When the band of the O-H stretch of weakly hydrogen-bonded OH bonded to Si (the lower in wavenumber of 2 such; one mode per cell) at the reacting site before the step Hf-O-H* + AlMe3 → Hf-O-AlMe2* + CH4 (earlier: HfCl4 binds at O-H and loses Cl as HCl, then H2O replaces the grafted group's Cl with OH, releasing HCl (three times)) on (101) surface of α-cristobalite SiO2 with 4.9 Q³ silanols/nm² (lateral cell size 1.6 nm²) is calculated with r²SCAN+rVV10 (remark: not checked against measurements), the infrared intensity (per cell, field normal to the surface) is 16 km/mol.